Calculated properties

Within DFT-r2SCAN, trigonal MgLaCu2Ge2 (P-3m1) (same cell size and shape as MgLaPd2Ge2) is found to have a ρλ product along [001] of 14.85 10⁻¹⁶ Ω m². rhombohedral Ta2W3Ni (R-3m) was studied in DFT-r2SCAN, where its ρλ product along [001] equals 11.14 10⁻¹⁶ Ω m². Within DFT-r2SCAN, YTiRuAg (P4mm) is found to have a ρλ product along [001] of 13.45 10⁻¹⁶ Ω m². tetragonal PdNiGe (P4/nmm) was studied in DFT-PBEsol, where its ρλ product along [001] equals 31.50 10⁻¹⁶ Ω m². Within DFT-r2SCAN, tetragonal ordered TiVGe0.5Si0.5 (P4mm) is found to have a ρλ product along [001] of 19.34 10⁻¹⁶ Ω m². trigonal Ni2CuAl2 (P3m1) was studied in r2SCAN+rVV10, where its ρλ product along [001] equals 11.29 10⁻¹⁶ Ω m². tetragonal LaCuSi (I-4m2) was studied in DFT-PBEsol (remark: doubtful), where its ρλ product along [001] equals 25.73 10⁻¹⁶ Ω m². trigonal Ta2CO (P3m1) was studied in DFT-r2SCAN, where its ρλ product along [001] equals 107.4 10⁻¹⁶ Ω m². Within DFT-r2SCAN, trigonal Sr2YS3 (P-3m1) is found to have a ρλ product along [001] of 135.8 10⁻¹⁶ Ω m². Sc3ZrSb2 (P-4m2) was studied in DFT-r2SCAN, where its ρλ product along [001] equals 55.15 10⁻¹⁶ Ω m². Within DFT-r2SCAN, Lu3As2S (P-3m1) is found to have a ρλ product along [001] of 23.60 10⁻¹⁶ Ω m². tetragonal CoAl5 (P4/mmm) was studied in r2SCAN+rVV10, where its ρλ product along [001] equals 13.55 10⁻¹⁶ Ω m². SrTiIr (P4/nmm) was studied in DFT-PBEsol, where its ρλ product along [001] equals 72.34 10⁻¹⁶ Ω m². Within DFT-r2SCAN, tetragonal TiIr2Zn (P4/mmm) is found to have a ρλ product along [001] of 29.06 10⁻¹⁶ Ω m². Within DFT-r2SCAN, tetragonal Ga2Al (P4/mmm) is found to have a ρλ product along [001] of 6.361 10⁻¹⁶ Ω m². Within DFT-PBEsol, SrYRu2Ge2 (P4mm) (on the lattice of SrCaRu2Ge2) is found to have a ρλ product along [001] of 21.43 10⁻¹⁶ Ω m². Within DFT-PBEsol, tetragonal Ag2Al3 (I4/mmm) (same cell size and shape as Ru2Al3) is found to have a ρλ product along [001] of 8.785 10⁻¹⁶ Ω m². Within DFT-r2SCAN, tetragonal Au4Sc (I4/m) is found to have a ρλ product along [001] of 15.61 10⁻¹⁶ Ω m². hexagonal ordered Zr0.5Ti0.5 (P-6m2) (3/3 superlattice) was studied in DFT-r2SCAN, where its ρλ product along [001] equals 33.46 10⁻¹⁶ Ω m². L10 AuPd (P4/mmm) was studied in r2SCAN-L, where its ρλ product along [001] equals 9.231 10⁻¹⁶ Ω m². tetragonal LaZr2Ir2 (I4/mmm) (same cell size and shape as LaTa2Ir2) was studied in DFT-r2SCAN, where its ρλ product along [001] equals 19.83 10⁻¹⁶ Ω m². tetragonal AgNiP (P4/nmm) was studied in DFT-PBEsol, where its ρλ product along [001] equals 10.35 10⁻¹⁶ Ω m². Within DFT-PBEsol, tetragonal BaZnGa2Si (I-4m2) is found to have a ρλ product along [001] of 37.83 10⁻¹⁶ Ω m². Within DFT-r2SCAN, trigonal Pt2Ga2Al (P-3m1) is found to have a ρλ product along [001] of 23.23 10⁻¹⁶ Ω m².